Simulation summary

r2SCAN predicts that the ytterbium magnesium fluoride YbMgF$_4$ (C2/c, monoclinic) has a Mg–F nearest-neighbor distance of 1.93 angstrom and an Yb–F nearest-neighbor distance of 2.32 angstrom.

r2SCAN gives potassium hexafluororhodate(IV) (K$_2$RhF$_6$) (P$\bar{3}$m1, trigonal) a mean Bader effective charge Q$_B$ of K of 0.92 e, a mean Bader effective charge Q$_B$ of Rh of 2.00 e and a mean Bader effective charge Q$_B$ of F of -0.64 e.

r2SCAN predicts that Y2HfP3 (I4/mmm) has an average volume of yttrium atoms by Bader partitioning of 14.4 Å3, an average volume of hafnium atoms by Bader partitioning of 14.4 Å3 and an average volume of phosphorus atoms by Bader partitioning of 27.5 Å3.

r2SCAN+rVV10 predicts that the lanthanum platinum telluride LaPtTe (C2/m, monoclinic) has an average volume of lanthanum atoms by Bader partitioning of 22.0 Å3, an average volume of platinum atoms by Bader partitioning of 26.5 Å3 and an average volume of tellurium atoms by Bader partitioning of 34.7 Å3.

r2SCAN+U shifted to the HSE06 gap gives the sodium magnesium uranium chloride NaMgUCl$_6$ (P$\bar{3}$1c, trigonal) an ordinary index n$_o$ at 589 nm (E ⊥ c) of 1.78 and a refractive index along the c axis at 589 nm of 1.74.

r2SCAN predicts that CsTlO2 (R-3m) has an electron effective mass m$_n$* (density of states) of 0.33 mₑ, an effective density of states for electrons at T = 300 K of 4.8e+18 cm⁻³, an energy offset of the second conduction band from the first of 3.41 eV, a m$_h$ of 2.1 mₑ, a hole DOS mass m$_{dh}$ of 11 mₑ and an effective density of states at the valence band edge at 300 K of 8.8e+20 cm⁻³.

r2SCAN predicts that the Nb-Mn-Rh compound Nb$_2$Mn$_3$Rh (P6$_3$/mmc, hexagonal) has a B$_0$ of 150 GPa.

HSE06 predicts that Na$_2$S$_4$SbTl (P$\bar{4}$2$_1$c, tetragonal) has a calculated VBM–CBM gap of 2.71 eV.

r2SCAN gives B$_4$Fe$_2$IrRh$_2$Y$_2$ (Fmmm, orthorhombic) a ΔH$_f$ of -0.60 eV/atom.

r2SCAN+rVV10 predicts that CdCON$_2$H$_4$Cl$_2$ (P$\bar{1}$, triclinic) has a CBM effective mass of 0.60 mₑ.

r2SCAN predicts that the scandium gallium telluride Sc$_4$GaTe$_3$ (P2/c, monoclinic) has an EFG V$_{zz}$ (Ga) of 0.81 ×10²¹ V/m², a Ga-site field-gradient asymmetry parameter of 0.35, an abs(C$_Q$) for Ga of 3.33 MHz and a frequency of the uppermost Ga NQR line of 1.70 MHz.

r2SCAN predicts that La2MgPd3Sb4 (P-4m2) has a ρλ product along the least favorable axis of 227 ×10⁻¹⁶ Ω m².

r2SCAN gives the magnesium iridium silicide MgIr$_2$Si$_2$ (I4/mmm, tetragonal) an ε$_2$^inter(3 eV) of 10 and an ε$_2$^inter(5 eV) of 9.5.

r2SCAN+rVV10 gives the magnesium cadmium tin arsenide MgCdSn$_2$As$_4$ (I$\bar{4}$, tetragonal) an in-plane (ab) electron effective mass of 0.060 mₑ and a c-axis electron effective mass of 0.058 mₑ.

r2SCAN gives Ag$_3$Cl$_3$F$_2$ (Cm, monoclinic) an Ag–F nearest-neighbor distance of 2.09 angstrom and an Ag–Cl nearest-neighbor distance of 2.40 angstrom.

r2SCAN+U predicts that C$_2$CeO$_6$Rb (C2/c, monoclinic) has an electron effective mass m* along a direction tilted 14° from the reciprocal axis a* of 38 mₑ.

r2SCAN predicts that the Hf-Fe-Ni compound HfFe$_4$Ni$_{15}$ (P4/mmm, tetragonal) has a number of electrons in occupied 5d states per Hf atom of 3.3, an occupied Hf 5d band center relative to the Fermi level of -3.45 eV, a number of electrons in occupied 3d states per Fe atom of 6.5, an occupied Fe 3d band center relative to the Fermi level of -3.86 eV, a number of electrons in occupied 3d states per Ni atom of 8.8 and an occupied Ni 3d band center relative to the Fermi level of -2.42 eV.

r2SCAN predicts that the 99Ru Mössbauer spectrum of MoNiRu (P21/m) has a Ru IS vs. Ru metal of 0.07 mm/s, a Ru quadrupole coupling constant of -0.20 mm/s, an EFG V$_{zz}$ (Ru) of -2.60 ×10²¹ V/m² and a Ru-site field-gradient asymmetry parameter of 0.57.

r2SCAN predicts that the Y-Pt-Zn compound Y$_4$Pt$_3$Zn (Pmm2, orthorhombic) has a mean Bader effective charge Q$_B$ of Y of 1.69 e, a mean Bader effective charge Q$_B$ of Pt of -1.91 e and a mean Bader effective charge Q$_B$ of Zn of -1.03 e.

r2SCAN+rVV10 gives BrCl$_4$K$_5$ (R$\bar{3}$m, rhombohedral) an EFG V$_{zz}$ (Br) of 1.96 ×10²¹ V/m², a Br-site field-gradient asymmetry parameter of 0.00, an abs(C$_Q$) for Br of 14.6 MHz and a frequency of the uppermost Br NQR line of 7.32 MHz.

r2SCAN predicts that the potassium cadmium platinum oxide K$_2$CdPt$_2$O$_6$ (C2/m, monoclinic) has an average volume of potassium atoms by Bader partitioning of 18.5 Å3, an average volume of cadmium atoms by Bader partitioning of 14.1 Å3, an average volume of platinum atoms by Bader partitioning of 13.6 Å3 and an average volume of oxygen atoms by Bader partitioning of 13.2 Å3.

r2SCAN predicts that the calcium ruthenium gallium carbide CaRu$_2$Ga$_2$C (P4/mmm, tetragonal) has a B$_0$ of 151 GPa.

r2SCAN gives the yttrium aluminum silicide Y$_4$Al$_5$Si$_2$ (P2/m, monoclinic) a ρλ product along the least favorable axis of 27.6 ×10⁻¹⁶ Ω m².

r2SCAN predicts that LaPd5In2 (Immm) has a stiffness coefficient c$_{11}$ of 136 GPa, a stiffness coefficient c$_{12}$ of 74.5 GPa, a stiffness coefficient c$_{13}$ of 86.3 GPa, a stiffness coefficient c$_{22}$ of 176 GPa, a stiffness coefficient c$_{23}$ of 91.7 GPa and a stiffness coefficient c$_{33}$ of 187 GPa.

r2SCAN predicts that ScMg2Au8 (C2/m) has a number of electrons in occupied 3d states per Sc atom of 1.9, an occupied Sc 3d band center relative to the Fermi level of -2.99 eV, a number of electrons in occupied 5d states per Au atom of 9.7 and an occupied Au 5d band center relative to the Fermi level of -4.85 eV.

r2SCAN+U+rVV10 shifted to the HSE06 gap predicts that ScCrCl6 (C2) has an optical absorption edge at 1 μm⁻¹ (direct transitions only) of 4.17 eV, a calculated energy difference ΔE (absorption onset minus band gap) of 0.16 eV, an optical absorption edge at 10 μm⁻¹ (direct transitions only) of 4.32 eV, an α$_{dir}$(589 nm) of 0.00 per μm and a theoretical maximum power conversion efficiency of a 0.5 μm thick solar cell from direct absorption of 0.0 %.

r2SCAN shifted to the HSE06 gap gives ClLa$_4$O$_8$P (Pmn2$_1$, orthorhombic) an index of refraction for a-polarized light (589 nm) of 1.88, a refractive index for 589 nm light polarised parallel to the b-axis of 1.92 and a refractive index along the c axis at 589 nm of 1.92.

r2SCAN gives Pd$_2$SbTe$_2$ (C2/m, monoclinic) a ρλ product along the least favorable axis of 21.0 ×10⁻¹⁶ Ω m².

r2SCAN predicts that LaNiIrGe2 (I-4m2) has an unscreened Drude plasma frequency ħω_p of 4.02 eV, a lowest principal unscreened plasma frequency of 3.37 eV, a lowest plasmon energy of 14.69 eV, a solar absorptance at zero transmittance of 48 %, a T$_{lum}$ (film thickness 10 nm) of 29 % and an energy width ΔE of the hyperbolic window of 0.00 eV.

r2SCAN+U gives the lutetium manganese fluoride LuMnF$_7$ (P2$_1$/m, monoclinic) a magnetic moment per atom of 0.00 μB per atom.

r2SCAN gives GeSeY (P4/nmm, tetragonal) a wavelength at the reflectance minimum of 440 nm and a reflectance R(λ$_{dip}$) of 25 %.

r2SCAN gives the lead copper fluoride PbCuF$_6$ (P$\bar{1}$, triclinic) a stiffness coefficient c$_{24}$ of -11.4 GPa, a stiffness coefficient c$_{25}$ of -2.3 GPa, a stiffness coefficient c$_{26}$ of -4.7 GPa, a stiffness coefficient c$_{34}$ of 10.3 GPa, a stiffness coefficient c$_{35}$ of -4.8 GPa and a stiffness coefficient c$_{36}$ of -5.2 GPa.